Simulation summary

At the DFT code (r2SCAN, Freysoldt) level, threefold-coordinated oxygen vacancy adjacent to Ti and Sc in HfO₂ at Δμ(O) = −2 eV shows a thermodynamic trap depth for the first electron of 1.61 eV, a U_eff of 0.454 eV and an E_binding of 1.36 eV.
At the VASP (PBEsol, Makov-Payne) level, fourfold vacancy in ZrO2 at Δμ(O) = −3 eV shows a thermodynamic trap depth for the first electron of 1.42 eV, a relaxation energy E_rel of the first electron of 0.976 eV, an E_opt of the first trapped electron of 2.40 eV, a U_eff of 0.334 eV and an E_binding of 0.000 eV.